DFT results

Cu6 Ge1 (R3̄m); PET-MAD-S 1.6 (machine-learned potential); lowest q = 0 optical phonon frequency ν_opt (minus sign if imaginary) 86.99 cm^-1
Nb5O2 (I4/mmm); HSE06+D3(BJ); lowest q = 0 optical phonon frequency ν_opt (minus sign if imaginary) 68.57 cm^-1
Cr3 Ti2 W1 (P4/mmm); DFT-PBEsol; lowest q = 0 optical phonon frequency ν_opt (minus sign if imaginary) 86.22 cm^-1
BaYPb (I4/mmm); PET-MAD-S 1.6 (machine-learned potential); lowest q = 0 optical phonon frequency ν_opt (minus sign if imaginary) 49.71 cm^-1
Ga1 Sb5 Sc2 Y2 (R3̄m); PET-OMAD-S (machine-learned potential); lowest q = 0 optical phonon frequency ν_opt (minus sign if imaginary) 43.23 cm^-1
Ge1 Ir2 Zn1 (Fm3̄m); vdW-DF2; lowest q = 0 optical phonon frequency ν_opt (minus sign if imaginary) 112.6 cm^-1
Ga4Al3NAs6 (R3m); MACE-MPA-0 (machine-learned potential); lowest q = 0 optical phonon frequency ν_opt (minus sign if imaginary) 32.27 cm^-1
S1 Se2 Te1 Zn4 (Pmm2); PET-MAD-S 1.6 (machine-learned potential); lowest q = 0 optical phonon frequency ν_opt (minus sign if imaginary) 60.37 cm^-1
Cd2 Pb2 S1 Te3 (C2/m); MACE-MPA-0 (machine-learned potential); lowest q = 0 optical phonon frequency ν_opt (minus sign if imaginary) -79.97 cm^-1
Mg4 Ni1 Sc5 (P4/mmm); DFT (LDA); lowest q = 0 optical phonon frequency ν_opt (minus sign if imaginary) 61.40 cm^-1
Co2 Mn3 Ni7 (Pmmm); PET-OMat-S (machine-learned potential); lowest q = 0 optical phonon frequency ν_opt (minus sign if imaginary) 112.0 cm^-1
SrVF6 (Fm-3m); DFT-PBEsol; lowest q = 0 optical phonon frequency ν_opt (minus sign if imaginary) 13.99 cm^-1